DFT results

Task: estimate the r²SCAN+rVV10 result for iridium-193 Mössbauer spectra of K3SnIrCl8 (#31).
Answer: isomer shift against Ir metal (Ir) -1.70 mm/s

Task: estimate the DFT (r2SCAN) result for Zr2PtAl3 (#194).
Answer: electrons per atom (filled shells, Zr 4d) 3.1, band centre from the Fermi level (filled shells, Zr 4d) -1.67 eV, electrons per atom (filled shells, Pt 5d) 8.9, band centre from the Fermi level (filled shells, Pt 5d) -4.09 eV, electrons per atom (filled shells, Al 3p) 2.3 and band centre from the Fermi level (filled shells, Al 3p) -3.41 eV

Q: What does DFT (r2SCAN) give for AlCr5Se8 (#216)?
A: The elastic constant (C11) is 112 GPa, the elastic constant (C12) is 59.9 GPa and the elastic constant (C44) is 38.0 GPa.

Task: estimate the DFT (r2SCAN) result for HfIrAl5 (P4/mmm).
Answer: mean Bader basin volume (Hf) 16.5 Å³, mean Bader basin volume (Ir) 39.3 Å³ and mean Bader basin volume (Al) 12.4 Å³

Task: estimate the r²SCAN+rVV10 result for Cd(NH3)2Br2 (#12).
Answer: field gradient Vzz (Cd) -17.8 ×10²¹ V/m², field gradient's asymmetry (Cd) 0.06, field gradient Vzz (N) -5.13 ×10²¹ V/m², field gradient's asymmetry (N) 0.04, quadrupole coupling size (N) 2.53 MHz and highest NQR line (N) 1.93 MHz

Task: estimate the r²SCAN+U result for Mn2HfTaO8 (#65).
Answer: electrons per atom (filled shells, Mn 3d) 4.8, band centre from the Fermi level (filled shells, Mn 3d) -4.72 eV, electrons per atom (filled shells, Hf 5d) 1.7, band centre from the Fermi level (filled shells, Hf 5d) -4.86 eV, electrons per atom (filled shells, Ta 5d) 2.3 and band centre from the Fermi level (filled shells, Ta 5d) -5.26 eV

Task: estimate the r²SCAN+rVV10 result for Ag6RuCl12 (#148).
Answer: magnetisation 0.054 T and spin polarisation at Fermi level 29 %

Q: What does r²SCAN+U give for Ba4MnTa3O12 (#229)?
A: The states at the Fermi level per eV per atom of its element (Ba 5d) is 0.041, the states at the Fermi level per eV per atom of its element (Mn 3d) is 0.081, the states at the Fermi level per eV per atom of its element (Ta 5d) is 0.82 and the states at the Fermi level per eV per atom of its element (O 2p) is 0.047.